DFT results

- diamond-cubic Ge (space group Fd-3m), Nb on Ge's site: DD-RSH-CAM (remark: a further charge may be stable; this method missed its lab check) lowest stable defect charge state -1 e
- Si₂CN₄ (space group No. 41), substitutional Hf impurity at the Si site (Hf_Si): r²SCAN with HSE06 band edges (remark: the carriers may be the host's own; a charge may not be stable; a further charge may be stable) lowest stable defect charge state -2 e
- 2H-MoTe2 (space group P63/mmc), Ba on Mo's site: r²SCAN+rVV10 with HSE06 band edges (remark: a further charge may be stable) lowest stable defect charge state -2 e
- ordered AlSb₀.₇₅As₀.₂₅ (space group No. 215), Cr in an interstitial position (Crᵢ), atomically ordered alloy: r²SCAN+rVV10 with HSE06 band edges (remark: a lower state may be missing; a further charge may be stable) lowest stable defect charge state 0.00 e
- As₂Se₃ (space group No. 12), substitutional Pd impurity at the As site (Pd_As), 4i lattice site, nearest-neighbour shell of 3 Se atoms, mean separation 2.47 Å: DD-RSH-CAM (remark: a charge may not be stable; this method missed its lab check) lowest stable defect charge state -3 e
- C-type Sc₂O₃, Co in an interstitial position (Coᵢ): DD-RSH-CAM (remark: a lower state may be missing; a charge may not be stable; this method missed its lab check) lowest stable defect charge state -3 e
- ordered In₀.₂₅Al₀.₇₅As (space group No. 215), substitutional C impurity at the Al site (C_Al), atomically ordered alloy: HSE06 (remark: a charge may not be stable; this method missed its lab check) lowest stable defect charge state -2 e
- cubic La₂O₃, F in an interstitial position (Fᵢ): DD-RSH-CAM (remark: a lower state may be missing; this method missed its lab check) lowest stable defect charge state -1 e
- rhombohedral YOF (space group R-3m), Be on Y's site: r²SCAN with HSE06 band edges (remark: this method missed its lab check) lowest stable defect charge state -1 e
- Ga3AlP4 (space group P-43m), interstitial Pt, an ordered alloy: DD-RSH-CAM (remark: a lower state may be missing; this method missed its lab check) lowest stable defect charge state 0.00 e
- monoclinic ZrO₂, substitutional Er impurity at the Zr site (Er_Zr): DD-RSH-CAM (remark: a further charge may be stable; this method missed its lab check) lowest stable defect charge state -1 e
- MgAl₂O₄ spinel, substitutional Br impurity at the O site (Br_O): r²SCAN with HSE06 band edges (remark: a further charge may be stable; this method missed its lab check) lowest stable defect charge state 0.00 e